Computed values

According to r2SCAN with HSE06's shift, glassy La$_{0.5}$Pb$_{0.5}$O$_{1.25}$ (remark: a learned potential made the glass) has a theoretical band gap energy by the Tauc method of 2.56 eV and a real part of the refractive index at 633 nm of 2.291.
According to r2SCAN+rVV10, glassy Hf$_{0.94}$Ti$_{0.06}$O$_x$ (remark: a learned potential made the glass) has a mass density ρ$_m$ of 9.075 g/cm^3, a Young's modulus of 137 GPa, an avg. CN of cations of 6.31, an average distance between bonded atoms of 2.096 Å and an energy of formation of -3.69 eV per atom.
According to r2SCAN+rVV10, glassy Te$_{0.5}$Se$_{0.39}$As$_{0.11}$ (remark: a learned potential made the glass) has a mass density ρ$_m$ of 5.224 g/cm^3, a Young's modulus of 18.1 GPa, an average coordination number of 2.30, an average distance between bonded atoms of 2.639 Å and an energy of formation of 0.0752 eV per atom.
At the r2SCAN with HSE06's shift level, glassy Se-As-Ge (30 at.% As and 20 at.% Ge, balance Se) (remark: a learned potential made the glass) shows a real part of the refractive index at 1550 nm of 2.877.